With HISS, we obtain for a (100) slab of ZrNbNO3 (space group P21) (film thickness 14.9 Å) an E_vac − E_CBM of 3.93 eV. Calculations on a (100) slab of Cs2ZnSnTe4 (cesium zinc tin telluride) (space group I-42m) (film thickness 9.0 Å) with r2SCAN+SOC yield an E_vac − E_CBM of 3.64 eV. With PBEsol, we obtain for a slab model of the (11-20) surface of barium hexafluorotitanate (approximately 7 Å thick, with H on the outermost F sites) an E_vac − E_CBM of 3.81 eV. Calculations on a (100) slab of Sr2MgSb2 (strontium magnesium antimonide) (space group Cmc21) (film thickness 7.1 Å) with HISS yield an E_vac − E_CBM of 3.24 eV.